DFT results

| Formula | Space group | Functional | Result | measured |
|---|---|---|---|---|
| LaSF | P4/nmm | GW (G0W0@r2SCAN) | calculated band gap 3.06 eV | optical gap = 3.0 eV (tetragonal, PbFCl type, diffuse reflectance) |
| RbYS2 | R-3m | hybrid DFT (HSE06) | calculated least direct gap 4.02 eV | - |